When Bi2HgK4 (R-3m, rhombohedral) is calculated with r²SCAN shifted to the HSE06 gap + spin-orbit coupling, the refractive index at long wavelengths is 2.64, the electronic permittivity is 6.97, the refractive index at 589 nm is 3.13, the birefringence at long wavelengths is 0.913, the birefringence at 589 nm is 1.718 and the onset of direct absorption at 1 per μm is 1.11 eV.